Compound & Space group & System & Functional & Remark & Result & observed \\
\hline
Pt$_{2}$AgGa intermetallic & P4/mmm & - & r2SCAN & - & K$_{0}$ 177 GPa & - \\
In$_{6}$PAs$_{5}$ & C222 & - & LDA & - & V/N 27 Å3/atom & - \\
Zr2TiNiSi4 & Pm & - & PET-OMat-S (machine-learned potential) & - & wavenumber of the lowest-lying optical phonon at the Brillouin zone centre (negative if imaginary) 128.5 cm^-1 & - \\
CuPd$_{2}$In$_{3}$ intermetallic & P4/mmm & - & PET-MAD-S 1.6 (machine-learned potential) & - & arithmetic mean of the Voigt and Reuss shear moduli 24.36 GPa; VRH-averaged elastic modulus E 67.89 GPa; C$_{11}$ 117.5 GPa; C$_{12}$ 101.1 GPa; C$_{13}$ 98.11 GPa; C$_{33}$ 124.2 GPa & - \\
VPtGa & P-62m & - & MACE-MPA-0 (machine-learned potential) & without LO-TO splitting & highest phonon wavenumber at q = 0 (without LO–TO splitting) 219 cm^-1 & - \\
Mn$_{2}$Ge$_{3}$S$_{2}$Se$_{3}$ & R3m & at 0.5 GPa & r2SCAN & - & maximum spin magnetic moment on a single atom 4.548 Bohr magnetons & - \\
LiZnGe (lithium zinc germanide) & F$\bar{4}$3m & - & PBEsol & - & C$_{44}$ 5.99 GPa; unscreened plasma energy averaged over polarisation directions 8.430 eV; orientation-averaged ρλ product 7.670 10⁻¹⁶ Ω m²; ν$_{VRH}$ 0.451; isotropic aggregate V$_{P}$ 3.348 km s⁻¹; aggregate shear-wave velocity V$_{S}$ 0.999 km s⁻¹ & - \\
AsTeS$_{2}$ & P1 & - & PET-OMat-S+D3(BJ) (machine-learned potential) & - & formation enthalpy -0.1 eV per atom & - \\
Ga$_{3}$AlN$_{2}$Sb$_{2}$ & Cmm2 & - & r2SCAN & - & D$_{calc}$ 5.681 g cm⁻³; mean nearest-neighbour (NN) spacing 2.140 angstrom; unit-cell parameter a 6.573 angstrom; unit-cell edge length b 8.002 angstrom; unit cell dimension c 5.643 angstrom; mean distance between the antimony site and the 4 closest atoms 2.681 angstrom & - \\
moissanite-6H (SiC) & - & +1% biaxial strain in the (10-10) plane, other dimensions held & r²SCAN+D4 & - & calculated minimum direct energy gap 3.526 eV & unstrained SiC (cubic, F-43m): smallest direct gap = 6.0 eV (300 K) \\
Na3In3SeS5 & P31m & - & PBEsol & - & average electronic part of the relative permittivity 6.327; directionally averaged long-wavelength refractive index 2.515; optical birefringence (extraordinary minus ordinary) -0.370 & - \\
Ba$_{2}$LaNbO$_{6}$ (barium lanthanum niobium oxide) & R$\bar{3}$ & -0.8% biaxial strain in the (0001) plane & HISS+SOC & - & calculated energy gap 5.4 eV & - \\
KLiSO$_{4}$ & F$\bar{4}$3m & - & PBEsol & - & K$_{0}$ 43 GPa & - \\
Hf2TiGeO8 & Cmm2 & - & r2SCAN & - & wavenumber of the lowest-lying optical phonon at the Brillouin zone centre (negative if imaginary) 85.20 cm^-1; directionally averaged lattice thermal conductivity κ$_{L}$ at 300 K 6.855 W/m-K; orientation-averaged phonon thermal conductivity at 300 K for isotopically pure material 6.880 W/m-K & - \\
Ag3VS2Se2 & Cmm2 & - & LDA & - & orientationally averaged effective hole mass (harmonic average) 0.671 m_e & - \\
HfTiCu intermetallic & I4mm & - & LDA & - & density of states within about 0.2 eV of the Fermi energy 0.632 states/eV per atom; avg. Fermi velocity v$_{F}$ 3.330 10⁵ m/s & - \\
Ba2H2BrCl3 & Pm & - & PBEsol & doubtful & CBM effective mass 0.61 m_e & - \\
FrOsF6 & R-3 & - & r2SCAN & - & maximum spin magnetic moment on a single atom 1.675 Bohr magnetons & - \\
RuIr$_{2}$ intermetallic & I4/mmm & - & r2SCAN & - & density of states within about 0.2 eV of the Fermi energy 0.800 states/eV per atom; avg. Fermi velocity v$_{F}$ 6.744 10⁵ m/s; unscreened plasma energy averaged over polarisation directions 9.237 eV; bare in-plane plasma frequency ω$_{p}$,ab 9.669 eV; ω$_{p}$ ∥ c 8.307 eV; orientation-averaged ρλ product 4.596 10⁻¹⁶ Ω m² & - \\
Ga2AlPSb2 & P3m1 & - & SCAN & - & CBM effective mass 0.12 m_e & - \\
Ba$_{3}$SrTaNbO$_{9}$ & P3m1 & - & HSE06 & - & calculated energy gap 4.6 eV & - \\
Lu2CrO6 & I-42m & - & PET-MAD-S 1.6 (machine-learned potential) & - & C$_{44}$ 26.68 GPa; ν$_{VRH}$ 0.361; isotropic aggregate V$_{P}$ 5.157 km s⁻¹; aggregate shear-wave velocity V$_{S}$ 2.402 km s⁻¹; Debye temperature from elastic constants 344.5 K & - \\
kesterite CuAgZnSnS$_{4}$ & - & - & SevenNet-l3i5 (machine-learned potential) & - & highest zone-center phonon frequency of the computed cell 304.6 cm^-1; formation energy referenced to the I$\bar{4}$ phases of Cu$_{2}$ZnSnS$_{4}$ and Ag$_{2}$ZnSnS$_{4}$ 12.55 meV atom⁻¹ & - \\
Mg$_{2}$SeTe & R$\bar{3}$m & - & r2SCAN & - & unit-cell parameter a 4.037 angstrom; unit cell dimension c 19.79 angstrom; D$_{calc}$ 4.551 g cm⁻³; mean nearest-neighbour (NN) spacing 2.825 angstrom; minimum first-shell distance around Te 2.920 angstrom; longest Te–neighbour distance in the first coordination sphere 2.920 angstrom & - \\
KNaCu2Se2 & P-3m1 & - & PBEsol & - & V/N 22 Å3/atom & - \\
LaNiSi$_{2}$ (lanthanum nickel silicide) & R$\bar{3}$m & on the lattice of SrNiSi2 & r2SCAN & - & wavenumber of the lowest-lying optical phonon at the Brillouin zone centre (negative if imaginary) 119.7 cm^-1; phonon resistivity ρ$_{ph}$ perpendicular to c at T = 300 K 18.98 μΩ·cm; ρ$_{c}$ (phonon-limited, 300 K) 30.12 μΩ·cm; dimensionless electron–phonon coupling λ$_{el}$-ph 0.342; mean free path l$_{e}$ of conduction electrons at 300 K 7.621 nm & - \\
Cs4Ba3SrAs2Sb2 & Fmm2 & - & PET-OMAD-S+D3(BJ) (machine-learned potential) & - & aggregate shear-wave velocity V$_{S}$ 1.118 km s⁻¹; Debye temperature from elastic constants 106.7 K & - \\
Sc$_{3}$Ga intermetallic & Pm$\bar{3}$m & - & HSE06 & - & calculated energy gap 0.0 eV & - \\
MgPb2SnTe3S & Pm & - & PBEsol & - & V/N 30 Å3/atom & - \\
AlGa$_{3}$O$_{4}$F$_{4}$ & P3m1 & - & LDA & - & orientationally averaged effective hole mass (harmonic average) 2.235 m_e & - \\
MgCdTe2 & P-4m2 & +3% biaxial strain in the (001) plane & TASK & - & calculated energy gap 2.7 eV & - \\
KLiTl2O2 & Cm & - & EV93 & - & calculated energy gap 1.7 eV & - \\